Calculated properties

Calculations on La2Al2Se3S (Pm) with DFT-PBEsol yield a Debye temperature (elastic) of 320.7 K.